First-principles data

GaAlIr₂Te₈ in P2/m; r²SCAN+D4; incompressibility 58 GPa
Al₂SiO₅ in C2/c; hybrid DFT (HSE06); total magnetic moment per atom 0.0 μ_B/atom
BiIn3S6 in P21/m; r²SCAN+rVV10; total magnetic moment per atom 0.0 μ_B/atom
W₃FeRu₂C in Fd-3m; DFT (r2SCAN); highest magnetic moment on any atom 2.68 μ_B; saturation magnetization 0.33 T; Fermi-level spin polarization magnitude 5 %; lowest energy among non-FM spin configurations, referenced to FM 26.6 meV per magnetic atom
Zn₇In₂As₂Se₇ in F222; DFT (r2SCAN); incompressibility 62 GPa
Co₂InSe₂ in I4/mmm; r²SCAN+rVV10; shear modulus of elasticity 24 GPa; Young's modulus E 61 GPa
Rb2Ba22Si8O39 in P4/m; DFT (r2SCAN); formation enthalpy -3.1 eV/atom
WPt₂ in P6₃/mmc; DFT (r2SCAN); shear modulus of elasticity 45.3 GPa; Young's modulus E 129 GPa
Y5W6O26 in P-1; r²SCAN+U; volume per atom 14 Å3/atom
CaSnN₂ in R-3m; r²SCAN+U, scaled to measurement; E_em(Mn²⁺) from r²SCAN+U 1.72 eV
Bi3GeVMoO12 in P1; DFT (r2SCAN); formation enthalpy -1.9 eV/atom
CsSc₂ThTe₂ in Amm2; DFT (r2SCAN); theoretical density 6.24 g/cm^3; ΔE vs. competing phases 94 meV/atom; E_coh 4.12 eV/atom; DOS at E_F 0.77 per eV per atom